When a sheet of Sn4GeSe10 in C2/m (2 layers) is calculated with rVV10, the electron affinity (EA) is 5.8 eV.
When a sheet of Hf2PtSe3Te3 in Cm (1 layer) is calculated with HSE12s (remark: doubtful: this k-mesh is coarse for a metal), the electron affinity (EA) is 4.3 eV.
When the (010) surface of CdZn4Se2Te3 in Cm (6.3 Å film) is calculated with HISS, the electron affinity (EA) is 3.3 eV.
We ran r2SCAN meta-GGA on a sheet of Zr6PS9Te2 (pair in the close arrangement) and found that its electron affinity (EA) is 5.0 eV.
When the (11-20) surface of SrPtPoO6 in P312 (10.8 Å film) is calculated with HSE06 hybrid DFT, the electron affinity (EA) is 5.4 eV.
When a monoclinic Mg2Zn3S4Se(010) slab in Cm (7.8 Å thick layer) is calculated with OFR2, the electron affinity (EA) is 3.3 eV.
When substitutional Sn on the Hf site (12-fold site) in a sheet of HfSTe (on 1 of 12 sublattice sites) is calculated with HSE06 hybrid DFT (remark: doubtful), the electron affinity (EA) is 5.1 eV.
When a sheet of Ga2Te5 in Cmc21 (1 layer) is calculated with MVS, the electron affinity (EA) is 3.8 eV.
We ran TM on a rhombohedral CaZnSbH(11-20) slab in R-3m (8.6 Å thick layer) and found that its electron affinity (EA) is 3.1 eV.
We ran HSE06 hybrid DFT on the (010) surface of PbFe2SnO6 in Pmn21 (11.0 Å film) (remark: not the ground state; doubtful) and found that its electron affinity (EA) is 3.5 eV.
When a tetragonal Cs2VF4(100) slab in I4/mmm (6.3 Å thick layer) is calculated with r2SCAN meta-GGA (remark: not the ground state), the electron affinity (EA) is 0.7 eV.
We ran WC on a tetragonal BeZnTe2(110) slab in I-42d (10.3 Å thick layer) and found that its electron affinity (EA) is 3.3 eV.
We ran HSE06 hybrid DFT on a monoclinic BaAgInP2(001) slab in C2/m (9.1 Å thick layer) and found that its electron affinity (EA) is 2.3 eV.
When an orthorhombic YGe2NbO6(010) slab in Amm2 (9.3 Å thick layer) is calculated with HISS, the electron affinity (EA) is 3.0 eV.
We ran DFT (PBEsol) on a hexagonal AcAt3(0001) slab in P63/m (9.8 Å thick layer) and found that its electron affinity (EA) is 2.9 eV.
When a sheet of TiSnS3Se in Pm (1 layer) is calculated with HISS (remark: doubtful: the step to a band edge, which was taken from another method's bands, may not hold here), the electron affinity (EA) is 5.3 eV.
When a cubic CaYAuSn(110) slab in F-43m (5.2 Å thick layer) is calculated with DFT-LDA, the electron affinity (EA) is 3.3 eV.
We ran rVV10 on a sheet of MgV2O2F8 in C2/m (1 layer) and found that its electron affinity (EA) is 6.6 eV.
We ran DFT-LDA on a sheet of monoclinic GaBNP in C2/m (1-layer-thick film) and found that its electron affinity (EA) is 4.3 eV.
We ran HSE06 hybrid DFT on the (11-20) surface of SrMg2P2 in P-3m1 (12.8 Å film) and found that its electron affinity (EA) is 2.4 eV.
We ran HSE06+D3 on a sheet of monoclinic ScSb5Se6Te3 in Cm (2 monolayers) (remark: doubtful) and found that its electron affinity (EA) is 3.7 eV.
We ran DFT (PBEsol) on a tetragonal CdHg2Te3(100) slab in I-4m2 (4.6 Å thick layer) and found that its electron affinity (EA) is 3.7 eV.
When a sheet of CaO4Cl2 is calculated with TM, the electron affinity (EA) is 2.7 eV.
When the (101) surface of Rb2PoCl6 in I4/m (17.9 Å film) is calculated with r2SCAN meta-GGA, the electron affinity (EA) is 3.3 eV.